{"compound": "Cu₂Pt₃Rh", "space_group": "P4/mmm", "method": "DFT (r2SCAN)", "imaginary part of the interband dielectric function at 0.5 eV": 113, "imaginary part of the interband dielectric function at 0.75 eV": 81, "imaginary part of the interband dielectric function at 1 eV": 58, "imaginary part of the interband dielectric function at 1.25 eV": 44, "imaginary part of the interband dielectric function at 1.5 eV": 30, "imaginary part of the interband dielectric function at 2 eV": 21}
{"compound": "PdTiO4", "space_group": "Cmmm", "method": "DFT (r2SCAN)", "imaginary part of the interband dielectric function at 3 eV": 11, "imaginary part of the interband dielectric function at 5 eV": 9.5}
{"compound": "MoCu₃S₄", "space_group": "P4̄3m", "method": "DFT (r2SCAN)", "imaginary part of the interband dielectric function at 3 eV": 8.3, "imaginary part of the interband dielectric function at 5 eV": 2.9}
{"compound": "AgPd₃Mg₄", "space_group": "R3̄m", "method": "DFT (r2SCAN)", "imaginary part of the interband dielectric function at 3 eV": 7.6, "imaginary part of the interband dielectric function at 5 eV": 2.9}
{"compound": "AgIrSc₄", "space_group": "F4̄3m", "method": "DFT (r2SCAN)", "imaginary part of the interband dielectric function at 0.5 eV": 63, "imaginary part of the interband dielectric function at 0.75 eV": 34, "imaginary part of the interband dielectric function at 1 eV": 28, "imaginary part of the interband dielectric function at 1.25 eV": 27, "imaginary part of the interband dielectric function at 1.5 eV": 23, "imaginary part of the interband dielectric function at 2 eV": 27}
{"compound": "Nb5GaAs2", "space_group": "I4/mcm", "method": "DFT (r2SCAN)", "imaginary part of the interband dielectric function at 3 eV": 17, "imaginary part of the interband dielectric function at 5 eV": 11}
{"compound": "InAgCu", "space_group": "Ima2", "method": "DFT (r2SCAN)", "imaginary part of the interband dielectric function at 3 eV": 7.4, "imaginary part of the interband dielectric function at 5 eV": 3.8}
{"compound": "CuSb₂", "space_group": "P3̄m1", "method": "r²SCAN+rVV10", "imaginary part of the interband dielectric function at 3 eV": 9.5, "imaginary part of the interband dielectric function at 5 eV": 4.3}
{"compound": "Al₃Pt₂Y", "space_group": "C2/m", "method": "DFT (r2SCAN)", "imaginary part of the interband dielectric function at 0.5 eV": 112, "imaginary part of the interband dielectric function at 0.75 eV": 59, "imaginary part of the interband dielectric function at 1 eV": 39, "imaginary part of the interband dielectric function at 1.25 eV": 26, "imaginary part of the interband dielectric function at 1.5 eV": 18, "imaginary part of the interband dielectric function at 2 eV": 11}
{"compound": "Cu₃Sc₃GeSi₂", "space_group": "P6̄2m", "method": "DFT (r2SCAN)", "imaginary part of the interband dielectric function at 3 eV": 17, "imaginary part of the interband dielectric function at 5 eV": 8.9}
{"compound": "ordered Ba₀.₅Sr₀.₅RhSi", "space_group": "P4mm", "method": "r²SCAN+rVV10", "imaginary part of the interband dielectric function at 0.5 eV": 28, "imaginary part of the interband dielectric function at 0.75 eV": 20, "imaginary part of the interband dielectric function at 1 eV": 24, "imaginary part of the interband dielectric function at 1.25 eV": 16, "imaginary part of the interband dielectric function at 1.5 eV": 20, "imaginary part of the interband dielectric function at 2 eV": 10}
{"compound": "SrCu4Ga4", "space_group": "I4/m", "method": "DFT (r2SCAN)", "imaginary part of the interband dielectric function at 0.5 eV": 32, "imaginary part of the interband dielectric function at 0.75 eV": 40, "imaginary part of the interband dielectric function at 1 eV": 38, "imaginary part of the interband dielectric function at 1.25 eV": 41, "imaginary part of the interband dielectric function at 1.5 eV": 42, "imaginary part of the interband dielectric function at 2 eV": 31}
{"compound": "Pd₂MgCa₂", "space_group": "Immm", "method": "DFT (r2SCAN)", "imaginary part of the interband dielectric function at 3 eV": 5.3, "imaginary part of the interband dielectric function at 5 eV": 3.7}
{"compound": "Al₂Ir₂Co₃Ti", "space_group": "P4̄m2", "method": "DFT (r2SCAN)", "imaginary part of the interband dielectric function at 3 eV": 24, "imaginary part of the interband dielectric function at 5 eV": 9.3}
{"compound": "domeykite (Cu₃As)", "method": "DFT (r2SCAN)", "imaginary part of the interband dielectric function at 0.5 eV": 93, "imaginary part of the interband dielectric function at 0.75 eV": 45, "imaginary part of the interband dielectric function at 1 eV": 42, "imaginary part of the interband dielectric function at 1.25 eV": 30, "imaginary part of the interband dielectric function at 1.5 eV": 23, "imaginary part of the interband dielectric function at 2 eV": 19}
{"compound": "Ti2Nb2Co", "space_group": "I4/mmm", "method": "DFT (r2SCAN)", "imaginary part of the interband dielectric function at 3 eV": 18, "imaginary part of the interband dielectric function at 5 eV": 11}
{"compound": "GaNi₂Sc₃", "space_group": "P4/mmm", "method": "DFT (r2SCAN)", "imaginary part of the interband dielectric function at 3 eV": 13, "imaginary part of the interband dielectric function at 5 eV": 9.7}
{"compound": "Fe₃NiSr₄O₁₂", "space_group": "Im3̄m", "method": "r²SCAN+U", "imaginary part of the interband dielectric function at 3 eV": 8.2, "imaginary part of the interband dielectric function at 5 eV": 0.98}
{"compound": "NiRu2PtAl4", "space_group": "R-3m", "method": "DFT (r2SCAN)", "imaginary part of the interband dielectric function at 3 eV": 8.4, "imaginary part of the interband dielectric function at 5 eV": 6.9}
{"compound": "ReScRa₂O₆", "space_group": "Fm3̄m", "method": "DFT (r2SCAN)", "imaginary part of the interband dielectric function at 3 eV": 0.95, "imaginary part of the interband dielectric function at 5 eV": 2.5}
{"compound": "Al₃Fe₄Si", "space_group": "P4/mmm", "method": "DFT (r2SCAN)", "imaginary part of the interband dielectric function at 0.5 eV": 74, "imaginary part of the interband dielectric function at 0.75 eV": 57, "imaginary part of the interband dielectric function at 1 eV": 29, "imaginary part of the interband dielectric function at 1.25 eV": 20, "imaginary part of the interband dielectric function at 1.5 eV": 20, "imaginary part of the interband dielectric function at 2 eV": 16}
{"compound": "(O2)Zn2F5", "space_group": "Cmmm", "method": "DFT (r2SCAN)", "imaginary part of the interband dielectric function at 3 eV": 1.5, "imaginary part of the interband dielectric function at 5 eV": 0.12}
{"compound": "Pt₅RhHf₂", "space_group": "Pbam", "method": "DFT (r2SCAN)", "imaginary part of the interband dielectric function at 0.5 eV": 19, "imaginary part of the interband dielectric function at 0.75 eV": 19, "imaginary part of the interband dielectric function at 1 eV": 17, "imaginary part of the interband dielectric function at 1.25 eV": 17, "imaginary part of the interband dielectric function at 1.5 eV": 22, "imaginary part of the interband dielectric function at 2 eV": 28}
{"compound": "Ba5Te4I", "space_group": "Immm", "method": "r²SCAN+rVV10", "imaginary part of the interband dielectric function at 3 eV": 1.8, "imaginary part of the interband dielectric function at 5 eV": 6.2}
{"compound": "ZrTa2P", "space_group": "Cmcm", "method": "DFT (r2SCAN)", "imaginary part of the interband dielectric function at 3 eV": 16, "imaginary part of the interband dielectric function at 5 eV": 12}
{"compound": "SnNiLu", "space_group": "Pnma", "method": "DFT (r2SCAN)", "imaginary part of the interband dielectric function at 3 eV": 12, "imaginary part of the interband dielectric function at 5 eV": 8.8}
{"compound": "Ga₂AgMg₂", "space_group": "C2/m", "method": "DFT (r2SCAN)", "imaginary part of the interband dielectric function at 0.5 eV": 65, "imaginary part of the interband dielectric function at 0.75 eV": 46, "imaginary part of the interband dielectric function at 1 eV": 33, "imaginary part of the interband dielectric function at 1.25 eV": 24, "imaginary part of the interband dielectric function at 1.5 eV": 21, "imaginary part of the interband dielectric function at 2 eV": 26}
{"compound": "Al₁₆Pd₃Y₄", "space_group": "P4/mmm", "method": "DFT (r2SCAN)", "imaginary part of the interband dielectric function at 0.5 eV": 34, "imaginary part of the interband dielectric function at 0.75 eV": 34, "imaginary part of the interband dielectric function at 1 eV": 35, "imaginary part of the interband dielectric function at 1.25 eV": 29, "imaginary part of the interband dielectric function at 1.5 eV": 28, "imaginary part of the interband dielectric function at 2 eV": 27}
{"compound": "AgCu₃Zr₈", "space_group": "P4/mmm", "method": "DFT (r2SCAN)", "imaginary part of the interband dielectric function at 3 eV": 12, "imaginary part of the interband dielectric function at 5 eV": 8.9}
{"compound": "Sn₂Au₆Ba", "space_group": "P4/mmm", "method": "DFT (r2SCAN)", "imaginary part of the interband dielectric function at 3 eV": 8.5, "imaginary part of the interband dielectric function at 5 eV": 4.5}
{"compound": "Sr2RhGa", "space_group": "R3m", "method": "r²SCAN+rVV10", "imaginary part of the interband dielectric function at 0.5 eV": 76, "imaginary part of the interband dielectric function at 0.75 eV": 23, "imaginary part of the interband dielectric function at 1 eV": 12, "imaginary part of the interband dielectric function at 1.25 eV": 9.2, "imaginary part of the interband dielectric function at 1.5 eV": 12, "imaginary part of the interband dielectric function at 2 eV": 10}
{"compound": "ZnRu₄Ti₃", "space_group": "P4/mmm", "method": "DFT (r2SCAN)", "imaginary part of the interband dielectric function at 0.5 eV": 32, "imaginary part of the interband dielectric function at 0.75 eV": 16, "imaginary part of the interband dielectric function at 1 eV": 11, "imaginary part of the interband dielectric function at 1.25 eV": 9.4, "imaginary part of the interband dielectric function at 1.5 eV": 17, "imaginary part of the interband dielectric function at 2 eV": 27}